DFT results

* amorphous WO3 with 4.1 × 10¹⁴ OH/cm² (model of W native oxide), full inhibitor layer of ethanol (bound by EtOH + OH* → C2H5O* + H2O), 1.46 nm² cell, 3.4 molecules per nm²: r2SCAN+rVV10 (remark: another form might fill its gaps; one patch of a glass that a learned potential made; this layer may not form) maximum pinhole diameter after loss of the most weakly bound molecule 6.2 Å, θ_vdW 0.58, diameter of the largest pinhole in the layer 5.7 Å, mean top-atom height of the adsorbed molecules above the surface 2.0 Å
* (Y,Nb)-codoped HfO2 in the non-polar Pbcn phase, with Y on 6.25% and Nb on 6.25% of cation sites, stress-free, one quasi-random Hf28Y2Nb2O64 cell: r2SCAN (remark: not checked against measurements) theoretical VBM–CBM gap (counting any defect levels) 4.03 eV